Simulation summary

AlSc₂YN₄ (Cmmm) by PET-OMAD-S+D3(BJ) (machine-learned potential) → cell volume per atom 11.0 A^3/atom
double perovskite NbInBa₂O₆ by r²SCAN → cell volume per atom 14.4 A^3/atom